Q: What does RPBE//rev-vdW-DF2 give for the reaction Al(CH3CH(CH2)CH3)3* → Al(CH3CH(CH2)CH3)2* + CH3CH(CH2)CH3* on Al/Ni-terminated NiAl(110) precovered with 1.8 (Cp) per nm² (1.64 nm² surface supercell) (remark: the saddle has no imaginary mode on a rigid slab; getting through the layer probably has a higher barrier)?
A: The transition-state energy relative to the gas-phase reactant is 1.45 eV.

Q: What does DFT-LDA give for vacancy-compensated Al-doped Pca2₁ HfO2, Al on 6.25% of cation sites and vacancies on 1.56% of O sites ((111)-oriented film at +1% epitaxial strain, biaxial, one Hf30Al2O63 special quasirandom structure, uniform switching in which polar layers become spacers and vice versa) (remark: the same calculation in r2SCAN+rVV10 missed its lab check; real films switch at far lower fields)?
A: The forward-switching intrinsic E_c, from the steepest gradient of the energy–polarization path is 15.8 MV/cm and the intrinsic E_c from the steepest slope of the path (backward) is 11.7 MV/cm.

Q: What does r2SCAN+rVV10 give for SiMe3(OMe) adsorbed on β-Si3N4(0001) with 6.0 F and 6.0 NH per nm² (molecular adsorbate, areal density 0.67 nm⁻²)?
A: The distortion energy of the surface on adsorption is 0.02 eV, the E(adsorbate in adsorbed geometry) − E(relaxed free adsorbate) is 0.07 eV, the adsorbate-slab interaction energy, excluding deformation energies is -0.61 eV and the nonlocal dispersion contribution to the adsorption energy is -0.35 eV.

Task: estimate the rev-vdW-DF2//r2SCAN+rVV10 result for the reaction [C5H14NSi]* + Ti(NMe2)4 → NMe2* + [C5H14NSi]Ti(NMe2)3* (Ti(NMe2)4 = tetrakis(dimethylamido)titanium) at a full inhibitor layer of (dimethylamino)trimethylsilane (bound by SiMe3(NMe2) → SiC5H14N* + ½ H2; 1.9 per nm²) on clean ruthenium (0001) surface (1.57 nm² surface unit cell) (remark: not checked against measurements).
Answer: energy of the adsorbed products relative to the separated reactants 0.30 eV

Task: estimate the r2SCAN+rVV10 result for single-atom Ga on a free-standing graphene monolayer with a C divacancy (as adsorbed, periodic sheet model with 70 atoms).
Answer: work function of the atom-bearing side 4.32 eV

Task: estimate the PBEsol ΔSCF on r2SCAN+rVV10 geometries result for a C atom (bonded to 3 H and C; one of 3 alike) of intact adsorbed NEt3 on dried non-crystalline SiO2 with strained, surface-exposed Si and free OH at an areal density of 1.4 nm⁻² (adsorption density 0.69 nm⁻²) (remark: its lab check passed, but had no case like this; one small patch, and a learned potential made the glass; the surface is metastable, as it has a lower form).
Answer: C 1s BE (vs. E_vac of the adsorbate-free surface, one-point calibration to experiment) 290.77 eV

Q: What does HSE06 on r2SCAN geometries give for an O atom (bonded to 1 In, 1 Ga and 2 Zn; 2.67 Å from the defect) at an O vacancy holding one H (charge +1; as H on metal; the missing O was bonded to 2 In, 1 Ga and 1 Zn; nearest metals Ga at 2.0 Å, In at 2.0 Å, In at 2.5 Å, Zn at 2.8 Å and Zn at 3.5 Å) in amorphous InGaZnO4 of low density (4.75 g/cm³) (remark: such values missed their lab check; a learned potential made the glass; the sign means little, as η is near 1)?
A: The nuclear quadrupole coupling constant C_Q of ¹⁷O is 2.45 MHz.

Task: estimate the r2SCAN-D4/SMD//B3LYP-D4 result for the aqueous cleavage of the Si-C bond of Si(OH)3-C≡CH (a cluster model of a low-k film, as made or after a plasma) by F⁻ (plus 3 explicit H2O, etchant conc. 1 M, proceeding associatively) (remark: this method missed its lab check).
Answer: Gibbs free energy of the product complex relative to the separated reactants at 25 °C -34.7 kJ mol⁻¹